Calculated properties

Ca2AuSn2 (C2/m) / DFT (r2SCAN) / R at λ = 450 nm: 54 % / R at λ = 550 nm: 50 % / R at λ = 633 nm: 50 % / R at λ = 650 nm: 49 %
Ca2In9Ga (P4/mmm) / DFT (r2SCAN) / ⟨V_Bader⟩(Ca): 14.7 Å³ / ⟨V_Bader⟩(In): 28.1 Å³ / ⟨V_Bader⟩(Ga): 22.3 Å³
BaSrIn2Ge2 (P-3m1) / DFT (r2SCAN) / unscreened free-electron (Drude) plasma energy: 3.33 eV / lowest plasmon energy: 11.14 eV / opaque-surface solar absorptance α_sol: 57 % / luminous transmittance of a 10 nm thick film: 30 % / hyperbolic bandwidth: 0.00 eV / average interband contribution to Im(ε) in the 800–2500 nm range: 7.3
Sr2Zn3Ga2 (C2/m) / DFT (r2SCAN) / elastic constant C46: 4.8 GPa
LuY15O24 (C2) / DFT (r2SCAN) / m*h,b: 3.1 m0 / mh at 15° to [001]: 8.0 m0 / valence-band hole effective mass at an angle of 15° to the reciprocal axis a*: 9.9 m0
Sr2MnCmO6 (P21/c) / r²SCAN+U / (ρλ)_max (worst transport axis): 31.7 ×10⁻¹⁶ Ω m² / spin polarization of the current: 100 %
Li5PaSe5 (C2/m) / r²SCAN shifted to the HSE06 gap / theoretical absorption onset relative to the band gap: 0.02 eV / direct absorption edge (α = 10 μm⁻¹): 2.54 eV / α_dir(589 nm): 0.00 per μm / ideal PCE at 0.5 μm absorber thickness (direct transitions only): 13.1 %
Mg2Ag5Au (Pbam) / DFT (r2SCAN) / imaginary part of the dielectric constant due to interband transitions at 0.5 eV: 72 / imaginary part of the dielectric constant due to interband transitions at 0.75 eV: 20 / imaginary part of the dielectric constant due to interband transitions at 1 eV: 8.5 / imaginary part of the dielectric constant due to interband transitions at 1.25 eV: 4.6 / imaginary part of the dielectric constant due to interband transitions at 1.5 eV: 2.8 / imaginary part of the dielectric constant due to interband transitions at 2 eV: 2.6